Calculated properties

HSE06 on r²SCAN geometries run on a-InGaZnO4 cooled at a rate of 3 × 10¹² K/s, Zn atom (bonded to 4 O; 3.40 Å from the defect) at interstitial H (charge -1; as H on metal; nearest metals Zn at 1.6 Å, Zn at 1.9 Å, In at 2.5 Å, Zn at 2.7 Å and In at 2.8 Å) (remark: such values missed their lab check; a learned potential made the glass; usually not the lowest form at this charge; includes a lasting rearrangement of the glass) finished: nuclear quadrupole coupling constant C_Q of ⁶⁷Zn = -23.9 MHz